Calculated properties

1. B19 MoIr [Pmma], (001) surface, 4.8 Å film: PET-OMAD-S (machine-learned potential) surface energy per unit area 2.61 J/m²